* RhGeAs (space group P2₁/c, No. 14), start: HSE06: G0W0@HSE06 with spin-orbit coupling energy margin of the topological classification (G0W0) 0.25 eV, signed inversion gap at the G0W0 level (negative when bands are inverted) 0.25 eV
* Pb3Bi2Se6 (space group R-3m), start: r²SCAN: G0W0's levels and their symmetry (from r²SCAN, with HSE06's spin-orbit coupling) energy margin of the topological classification (G0W0) 0.13 eV, signed inversion gap at the G0W0 level (negative when bands are inverted) 0.13 eV